Computed values

- porous organosilicate glass (SiCOH) with a CH3:Si ratio of 2:3 (Si27C18O45H54 model), reaction Si-CH3 + NH3 → Si-NH2 + CH4 of one molecule with one Si-CH3 bond, before reaction, with the molecule sitting by one 1.84 Å bond taken as typical, where the attacked silicon bonds to 3 O and 1 C and the departing carbon to 3 H and 1 Si, making angles of 111°, 111° and 112° with the bond: r²SCAN+rVV10 (remark: the glass is a bond-switching model) r(Si_attacked–C_leaving) 1.84 angstrom, interatomic distance from the attacked Si center to the N of the reacting molecule 4.79 angstrom, distance between the N of the molecule and the transferred H 1.02 angstrom, separation between the departing carbon and the hydrogen being transferred 3.98 angstrom
- a-SiCN:H (39 at.% H, Si36N22C28H54), reaction Si-C + H2O → Si-OH + H-C of one molecule with one Si-C bond, before reaction, with the molecule sitting by one 1.9 Å bond taken as typical, where the attacked silicon bonds to 1 N and 3 C and the departing carbon to 1 H and 3 Si, making angles of 104°, 110° and 121° with the bond: r²SCAN+rVV10 (remark: the glass is a bond-switching model) r(Si_attacked–C_leaving) 1.90 angstrom, interatomic distance from the attacked Si center to the O of the reacting molecule 2.93 angstrom, distance between the O of the molecule and the transferred H 0.97 angstrom, separation between the departing carbon and the hydrogen being transferred 3.28 angstrom
- a-SiCN:H (21 at.% H, Si46N32C26H28), reaction Si-C + HF → Si-F + H-C of one molecule with one Si-C bond, at one 1.91 Å bond picked for a low product, with the attacked Si bonded to 2 N and 2 C, and the leaving C to 1 H and 3 Si at angles of 84°, 114° and 122° to the bond, in the product: r²SCAN+rVV10 (remark: the glass is a bond-switching model) r(Si_attacked–C_leaving) 3.23 angstrom, interatomic distance from the attacked Si center to the F of the reacting molecule 1.63 angstrom, distance between the F of the molecule and the transferred H 2.06 angstrom, separation between the departing carbon and the hydrogen being transferred 1.08 angstrom
- amorphous SiBCN with 8% H (modelled as Si28B24N54C8H10), reaction Si-C + HBr → Si-Br + H-C of one molecule with one Si-C bond, at one 1.96 Å bond picked as typical, with the attacked Si bonded to 3 N and 1 C, and the leaving C to 1 B and 3 Si at angles of 80°, 108° and 134° to the bond, in the product: r²SCAN+rVV10 (remark: the glass is a bond-switching model; other bonds change too; the molecule splits at another bond first) r(Si_attacked–C_leaving) 3.44 angstrom, interatomic distance from the attacked Si center to the Br of the reacting molecule 2.26 angstrom, distance between the Br of the molecule and the transferred H 4.99 angstrom, separation between the departing carbon and the hydrogen being transferred 1.10 angstrom
- amorphous organosilicate dielectric (SiCOH) averaging 0.33 methyl groups per silicon atom (simulated as Si30C10O55H30), reaction Si-CH3 + NH3 → Si-NH2 + CH4 of one molecule with one Si-CH3 bond, pre-reactive complex, single site picked for low TS energy, d(Si–C) = 1.83 Å, attacked Si coordination 3 O + 1 C, leaving C coordination 3 H + 1 Si, angles to the bond at C = 110°, 111°, 112°: r²SCAN+rVV10 (remark: the glass is a bond-switching model) r(Si_attacked–C_leaving) 1.88 angstrom, interatomic distance from the attacked Si center to the N of the reacting molecule 2.04 angstrom, distance between the N of the molecule and the transferred H 1.02 angstrom, separation between the departing carbon and the hydrogen being transferred 2.69 angstrom
- amorphous SiOCN network in which 11% of the atoms are hydrogen (simulation cell Si40O40N18C10H14), reaction Si-C + H2 → Si-H + H-C of one molecule with one Si-C bond, at one 1.99 Å bond picked for a low transition state, with the attacked Si bonded to 2 O, 1 N and 1 C, and the leaving C to 4 Si at angles of 101°, 109° and 119° to the bond, in the product: r²SCAN+rVV10 (remark: the glass is a bond-switching model) r(Si_attacked–C_leaving) 3.25 angstrom, interatomic distance from the attacked Si center to the attacking H of the reacting molecule 1.46 angstrom, H···H distance (attacking atom of the molecule to transferred atom) 1.60 angstrom, separation between the departing carbon and the hydrogen being transferred 1.09 angstrom
- silicon oxycarbide (amorphous, 9 at% C, 0 at% H, model formula Si42C10O64), reaction Si-C + NH3 → Si-NH2 + H-C of one molecule with one Si-C bond, at one 2.05 Å bond picked for a low transition state, with the attacked Si bonded to 2 O and 2 C, and the leaving C to 4 Si at angles of 100°, 101° and 113° to the bond, in the product: r²SCAN+rVV10 (remark: the glass is a bond-switching model) r(Si_attacked–C_leaving) 3.40 angstrom, interatomic distance from the attacked Si center to the N of the reacting molecule 1.72 angstrom, distance between the N of the molecule and the transferred H 4.00 angstrom, separation between the departing carbon and the hydrogen being transferred 1.10 angstrom
- amorphous Si40C44H60 (SiC:H, [H] = 42 at.%), reaction Si-C + NH3 → Si-NH2 + H-C of one molecule with one Si-C bond, at one 1.88 Å bond picked as typical, with the attacked Si bonded to 4 C, and the leaving C to 2 H and 2 Si at angles of 107°, 108° and 111° to the bond, in the product: r²SCAN+rVV10 (remark: the glass is a bond-switching model) r(Si_attacked–C_leaving) 3.28 angstrom, interatomic distance from the attacked Si center to the N of the reacting molecule 1.73 angstrom, distance between the N of the molecule and the transferred H 2.52 angstrom, separation between the departing carbon and the hydrogen being transferred 1.09 angstrom
- amorphous organosilicate dielectric (SiCOH) containing one -CH3 group per silicon atom (simulated as Si22C22O33H66), reaction Si-CH3 + NH3 → Si-NH2 + CH4 of one molecule with one Si-CH3 bond, pre-reactive complex, single site picked for low TS energy, d(Si–C) = 1.84 Å, attacked Si coordination 3 O + 1 C, leaving C coordination 3 H + 1 Si, angles to the bond at C = 110°, 111°, 113°: r²SCAN+rVV10 (remark: the glass is a bond-switching model) r(Si_attacked–C_leaving) 1.84 angstrom, interatomic distance from the attacked Si center to the N of the reacting molecule 4.11 angstrom, distance between the N of the molecule and the transferred H 1.02 angstrom, separation between the departing carbon and the hydrogen being transferred 3.03 angstrom